Computed values

Within AM05, barium orthostannate (space group Pbam) is found to have a mean electronic relative permittivity of 4.298 and a long-wavelength refractive index (mean over directions) of 2.073. Within r2SCAN meta-GGA, MgZnGeS₄ (space group I4̄) (+2.4% uniaxial strain along [110], other dimensions held) is found to have a lowest optical phonon at the zone centre (negative if imaginary) of 108.4 cm⁻¹, a mean electronic relative permittivity of 4.965 and a long-wavelength refractive index (mean over directions) of 2.228. TiMoSi₂ (space group Pmm2) was studied in r2SCAN+rVV10, where its formation energy equals -0.4 eV/atom. Ba₄As₂HBr (space group R3̄m) (+3% biaxial strain in the (0001) plane, other dimensions held) was studied in r2SCAN meta-GGA, where its mean distance to the nearest neighbour equals 3.323 Å, its shortest distance from Br to its first shell of neighbours equals 3.609 Å and its longest distance from Br to its first shell of neighbours equals 3.609 Å. GaAl2P2As (space group Imm2) was studied in PET-OMAD-S+D3(BJ) (machine-learned potential), where its mean lattice thermal conductivity at 300 K equals 29.30 W/(m K) and its mean lattice thermal conductivity at 300 K with a single isotope of each element equals 29.70 W/(m K). Within EAM (force field), AgCu₂Al (space group I4̄m2) is found to have a shear modulus (Hill average) of 31.75 GPa, a Young's modulus (Hill average) of 87.49 GPa, an elastic constant C11 of 141.3 GPa, an elastic constant C12 of 111.5 GPa, an elastic constant C13 of 107.1 GPa and an elastic constant C33 of 139.8 GPa. Within r2SCAN meta-GGA, RbPbIrH₆ (space group P3m1) is found to have a static dielectric constant of 20. Within HSE06 hybrid DFT, TiVWCo (space group Imm2) is found to have a density of states within about 0.4 eV of the Fermi level of 0.390 states/eV per atom. Cu2ZnGeS2Se2 (space group Fmm2) was studied in PET-OMat-S (machine-learned potential), where its formation energy equals -0.4 eV/atom. Within HSE06 hybrid DFT, SrSiAsP (space group I212121) is found to have a formation energy of -0.7 eV/atom. BaTaO₃ (space group Pm3̄m) was studied in PET-OMAD-S (machine-learned potential), where its volume equals 14 Å³/atom. SbNO (space group Cc) was studied in r2SCAN meta-GGA, where its static dielectric constant equals 7.